DFT results

Ti2V3Mn (R-3m); MACE-MPA-0 (machine-learned potential); G_VRH 63.50 GPa; VRH Young's modulus 167.6 GPa; elastic tensor component C11 221.6 GPa; elastic tensor component C12 92.57 GPa; elastic tensor component C13 125.1 GPa; elastic tensor component C33 291.3 GPa